* CuPtNb (P-6m2, hexagonal): PET-OMAD-S (machine-learned potential) minimum optical phonon frequency ω_min at the Γ point (imaginary modes negative) 85.21 cm-1